Task: estimate the HSE06 result for Au1 Bi3 In2 (#8) (remark: without LO-TO splitting).
Answer: highest phonon wavenumber at q = 0 (without LO–TO splitting) 127 cm-1

Q: What does r2SCAN+D3(BJ)-ATM give for H4 La4 S2 Se1 Te1 (#12) (+2.4% biaxial strain in the (001) plane) (remark: without LO-TO splitting)?
A: The highest phonon wavenumber at q = 0 (without LO–TO splitting) is 1074 cm-1.

Q: What does PBEsol give for ordered Cs0.5K0.5LiTe (#164) (remark: without LO-TO splitting)?
A: The highest phonon wavenumber at q = 0 (without LO–TO splitting) is 268 cm-1.

Q: What does HISS give for Ag1 Hf1 Pd2 (#123) (remark: without LO-TO splitting)?
A: The highest phonon wavenumber at q = 0 (without LO–TO splitting) is 189 cm-1.